DFT results

crystal, symmetry, system, method, result
ScRh6As4, P-6m2, -, SCAN, DOS within ~0.4 eV of EF 0.505 states/eV per atom
orthorhombic MgLa2Zn4In3, "C222, No. 21", "substitutional gold on the indium site (Au_In) (4-fold site), 1/9 substitution", optB88-vdW, DOS within ~0.4 eV of EF 0.484 states/eV per atom
Ni3In, P63/mmc, "(0001) surface, 4.2 Å film", optB88-vdW, workfunction 4.63 eV
Sr2Mg4SnGe3, P-4m2, "neutral Mg vacancy (site 2 of 3), 30-atom cell", DFT-PBEsol, DOS within ~0.4 eV of EF 0.348 states/eV per atom
rhombohedral Ca2LaAg2Ge2, "R-3m, No. 166", "(11-20) surface plane, 4.6 Å thin film", DFT-r2SCAN, average distance from each atom to its closest neighbor 2.800 Å; film thickness t from the outermost nuclear positions 3.211 Å; shortest interatomic distance 2.630 Å
hexagonal Ba2TlPCl2, "P-6m2, No. 187", "(11-20) surface plane, 8.9 Å thin film", DFT (LDA), EA 2.72 eV
Au4In3Sn3, P3m1, "Ag substituting for Au (site 1 of 4), 1 in 12", PET-MAD-S 1.6 (machine-learned potential), energy of substitution 0.61 eV
orthorhombic Fe3Ni5, "Cmmm, No. 65", -, MEAM (force field), Hill-averaged shear modulus GH 81.39 GPa; modulus of elasticity (Hill average) 212.2 GPa; ω_max(Γ) of the simulation cell 295.8 1/cm; isotropic Poisson ratio (VRH) 0.304; aggregate compressional wave velocity VP 5.857 km s⁻¹; transverse wave speed cT in a polycrystalline solid 3.110 km s⁻¹